{"formula": "V_O near the a-ZrO2/a-SiO2 interface", "case": "at a depth of 0.6 Å in amorphous ZrO2 from interface 2, with 1 Si and 2 Zr nearest neighbors", "xc": "DFT-HSE06", "remark": "one site in one model; one charge is only metastable; the defect moves or rebonds away from this site; a nearby site is lower; a lower state of another sort isn't counted; a lower structure may be missing; this method missed its lab check; includes rebonding", "ε_vert(+1→+2) − E_VBM(a-ZrO2) [eV]": 0.90, "mass-weighted structural difference between the equilibrium geometries in charge states +2 and +1 [amu^½ Å]": 18.6}